With r²SCAN+D3(BJ), we obtain for Rb2Ag2ThO4 [C2/m] a mean electronic dielectric constant ε_∞ of 4.068 and a long-wavelength refractive index n_∞ averaged over polarisation directions of 2.017.

Calculations on Hf4CN2 [I-4m2] with SOGGA yield a ΔH_f of -1.44 eV/atom.

With PBEsol+DMFT, we obtain for NaFeSe2 [I-4m2] (remark: not the ground state) a theoretical electronic band gap of 0.00 eV.

With HSE12s, we obtain for TaMoIr2 [I-4m2] a theoretical electronic band gap of 0.00 eV.

Calculations on Al2Y [I4/mmm] with optB88-vdW yield a density of states within about 0.2 eV of the Fermi energy of 0.711 states/eV per atom and a mean magnitude of the group velocity on the Fermi surface of 5.206 10⁵ m/s.

With DFT (r2SCAN), we obtain for zinc-blende MgSe [F-43m] (biaxial ε_∥ = -2.4%, (111) plane) an atomic volume of 25.4 Å³ per atom.

Calculations on Zr4C3O [Pm-3m] with DFT (r2SCAN) yield an atomic volume of 12.8 Å³ per atom.

With DFT (r2SCAN), we obtain for YSc2AlN4 [R-3m] (biaxial ε_∥ = -0.8%, (10-10) plane) an atomic volume of 11.3 Å³ per atom.

Calculations on Ba2CdBi2 [Cmc21] with DFT (r2SCAN) yield an effective mass of electrons of 0.07 m_e.

Calculations on Al2TeSSe [Cc] with DFT (PBEsol) yield a ΔH_f of -0.73 eV/atom.

With DFT (r2SCAN), we obtain for AgCd2InS4 [I-42m] an atomic volume of 25.0 Å³ per atom.

Calculations on LaSc2NS2 [P-3m1] with DFT (PBEsol) yield an atomic volume of 16.9 Å³ per atom.

Calculations on NaBiHf2O6 [Imm2] with hybrid DFT (HSE06) yield a longest Bi–X distance (X = first-shell neighbor) of 2.638 Å.

Calculations on La6Al2CO [Fm-3m] with DFT-LDA yield a theoretical electronic band gap of 0.00 eV.

Calculations on LiHgBr3 [C2/m] with r²SCAN+D3(BJ) (remark: without LO-TO splitting) yield an ω_max(Γ) of 281 cm^-1.

Calculations on BAlAs2 [Pmm2] (-1.5% biaxial strain in the (001) plane) with r²SCAN+D3(BJ) yield a theoretical minimum vertical band gap of 0.466 eV.

Calculations on RuCuTi2 [Fm-3m] with DFT-LDA yield a K_0 of 201 GPa.

With DFT-LDA, we obtain for LaAg5 [P6/mmm] a ΔH_f of -0.16 eV/atom.

Calculations on ordered CdS0.75Se0.25 [I4/mmm] (uniaxial [100] strain of +2%, laterally clamped) with DFT (PBEsol) (remark: without LO-TO splitting) yield an ω_max(Γ) of 244 cm^-1.

Calculations on Rb5AgC2O6F2 [Pm] with DFT (r2SCAN) (remark: doubtful) yield a direction-averaged hole mass m_h (harmonic mean) of 7.553 m_e.

Calculations on Te5Se3O16 [Pm] with rVV10 yield an atomic volume of 15.8 Å³ per atom.

Calculations on YInSe2 [R-3m] with PBEsol on HSE06 bands with spin–orbit coupling yield a μ_p at room temperature (isotropic average) of 143.1 cm2/V·s, a basal-plane μ_p at room temperature of 108.0 cm2/V·s and a μ_h,c (300 K) of 213.2 cm2/V·s.

Calculations on Pt4Pd3Si [I4/mmm] (sheared by +1.12% between the [110] and [001] axes) with DFT (PBEsol) yield a lowest optical phonon frequency at Γ (imaginary shown as negative) of 74.11 cm^-1.

Calculations on ordered Zn0.25Cd0.5Hg0.25S0.75Se0.25 [Pm] with HSE12s yield a Hill shear modulus of 20.77 GPa, a Young's modulus (Voigt–Reuss–Hill average) of 55.91 GPa, a highest Γ-point phonon frequency of the simulation cell of 296.7 cm^-1, a ν (Hill average) of 0.346, a speed of sound (longitudinal, polycrystalline) of 3.985 km/s and an aggregate shear-wave velocity V_S of 1.934 km/s.

Calculations on Ti2Zn [P63/mmc] with r²SCAN+D3(BJ) (remark: doubtful: a missing or small moment may come from starting with too little spin, or none) yield an atomic volume of 15.6 Å³ per atom.

With hybrid DFT (HSE06), we obtain for Fr2YInI6 [Fm-3m] a theoretical electronic band gap of 3.28 eV.

With DFT (r2SCAN), we obtain for Y2HfNiCu2Al3 [Amm2] a density of states within about 0.2 eV of the Fermi energy of 0.689 states/eV per atom.

With PBEsol+D4, we obtain for KAlSbH [R3m] an elastic stiffness constant C13 of 10.06 GPa, an elastic stiffness constant C33 of 44.32 GPa, an elastic stiffness constant C44 of 11.87 GPa, a ν (Hill average) of 0.253, a speed of sound (longitudinal, polycrystalline) of 4.045 km/s and an aggregate shear-wave velocity V_S of 2.326 km/s.

With PET-OMat-S (machine-learned potential), we obtain for NiCuTe [F-43m] (-2% biaxial strain in the (001) plane) (remark: without LO-TO splitting) an ω_max(Γ) of 216 cm^-1.

With rev-vdW-DF2, we obtain for TiAgZnAl [F-43m] an atomic volume of 16.0 Å³ per atom.

With DFT (r2SCAN), we obtain for Ti2CuAl3 [R-3m] (+1.5% biaxial strain in the (11-20) plane) a lowest optical phonon frequency at Γ (imaginary shown as negative) of 120.8 cm^-1.

With hybrid DFT (HSE06), we obtain for La4In2O [I4/mmm] a K_0 of 57 GPa.